{"formula": "triclinic C22H24N4O8", "sg": "P-1, #2", "xc": "r2SCAN+rVV10", "2p-projected electron count per C site in the occupied bands": 2.6, "VBM-referenced center of mass of the occupied C 2p partial DOS [eV]": -5.40, "1s-projected electron count per H site in the occupied bands": 0.6, "VBM-referenced center of mass of the occupied H 1s partial DOS [eV]": -5.52, "2p-projected electron count per O site in the occupied bands": 4.7, "VBM-referenced center of mass of the occupied O 2p partial DOS [eV]": -2.92}
{"formula": "HgIBr", "sg": "Cmc21", "xc": "r2SCAN+rVV10", "5d-projected electron count per Hg site in the occupied bands": 9.9, "VBM-referenced center of mass of the occupied Hg 5d partial DOS [eV]": -6.01, "5p-projected electron count per I site in the occupied bands": 5.4, "VBM-referenced center of mass of the occupied I 5p partial DOS [eV]": -1.38, "4p-projected electron count per Br site in the occupied bands": 5.5, "VBM-referenced center of mass of the occupied Br 4p partial DOS [eV]": -1.83}
{"formula": "monoclinic Na2BiInO4", "sg": "P2/m, #10", "xc": "r²SCAN", "5p-projected electron count per In site in the occupied bands": 0.7, "VBM-referenced center of mass of the occupied In 5p partial DOS [eV]": -3.89, "2p-projected electron count per O site in the occupied bands": 5.1, "VBM-referenced center of mass of the occupied O 2p partial DOS [eV]": -2.85}
{"formula": "rhombohedral ordered ZnTe0.25Se0.75", "sg": "R3m, #160", "xc": "r2SCAN+rVV10", "4p-projected electron count per Se site in the occupied bands": 5.2, "VBM-referenced center of mass of the occupied Se 4p partial DOS [eV]": -3.30}
{"formula": "tetragonal Cs2CuI2Cl4", "sg": "I4/mmm, #139", "xc": "r2SCAN+rVV10", "5p-projected electron count per Cs site in the occupied bands": 6.0, "VBM-referenced center of mass of the occupied Cs 5p partial DOS [eV]": -7.14, "3d-projected electron count per Cu site in the occupied bands": 9.3, "VBM-referenced center of mass of the occupied Cu 3d partial DOS [eV]": -2.83, "5p-projected electron count per I site in the occupied bands": 5.0, "VBM-referenced center of mass of the occupied I 5p partial DOS [eV]": -2.06}
{"formula": "α-ThCl4", "xc": "r2SCAN+rVV10", "6d-projected electron count per Th site in the occupied bands": 2.0, "5f-projected electron count per Th site in the occupied bands": 0.6, "VBM-referenced center of mass of the occupied Th 5f partial DOS [eV]": -1.51, "3p-projected electron count per Cl site in the occupied bands": 5.3, "VBM-referenced center of mass of the occupied Cl 3p partial DOS [eV]": -1.70}
{"formula": "Ge2SbTe4", "sg": "C2/m", "xc": "r2SCAN+rVV10", "4s-projected electron count per Ge site in the occupied bands": 1.8, "band center ε_4s − E_F of occupied Ge states [eV]": -7.60, "4p-projected electron count per Ge site in the occupied bands": 2.2, "5s-projected electron count per Sb site in the occupied bands": 1.9, "band center ε_5s − E_F of occupied Sb states [eV]": -9.15, "5p-projected electron count per Sb site in the occupied bands": 2.8}
{"formula": "Ag2CrO5", "sg": "C2/c", "xc": "r²SCAN", "4d-projected electron count per Ag site in the occupied bands": 9.4, "VBM-referenced center of mass of the occupied Ag 4d partial DOS [eV]": -3.36, "3d-projected electron count per Cr site in the occupied bands": 3.9, "VBM-referenced center of mass of the occupied Cr 3d partial DOS [eV]": -4.88, "2p-projected electron count per O site in the occupied bands": 4.8, "VBM-referenced center of mass of the occupied O 2p partial DOS [eV]": -3.66}
{"formula": "AuInGa", "sg": "P4/nmm", "xc": "r²SCAN", "4s-projected electron count per Ga site in the occupied bands": 1.3, "band center ε_4s − E_F of occupied Ga states [eV]": -6.12, "4p-projected electron count per Ga site in the occupied bands": 2.0, "band center ε_4p − E_F of occupied Ga states [eV]": -3.77}
{"formula": "orthorhombic EuCrH5", "sg": "Pnma, #62", "xc": "r²SCAN", "1s-projected electron count per H site in the occupied bands": 1.1, "band center ε_1s − E_F of occupied H states [eV]": -4.98}
{"formula": "C10H13N3O3", "sg": "P-1", "xc": "r2SCAN+rVV10", "2p-projected electron count per C site in the occupied bands": 2.7, "VBM-referenced center of mass of the occupied C 2p partial DOS [eV]": -5.61, "1s-projected electron count per H site in the occupied bands": 0.6, "VBM-referenced center of mass of the occupied H 1s partial DOS [eV]": -6.20, "2p-projected electron count per O site in the occupied bands": 4.5, "VBM-referenced center of mass of the occupied O 2p partial DOS [eV]": -3.84}
{"formula": "tetragonal Mg3In13", "sg": "P4/mmm, #123", "xc": "r²SCAN", "5s-projected electron count per In site in the occupied bands": 1.3, "band center ε_5s − E_F of occupied In states [eV]": -4.80, "5p-projected electron count per In site in the occupied bands": 2.0, "band center ε_5p − E_F of occupied In states [eV]": -3.50}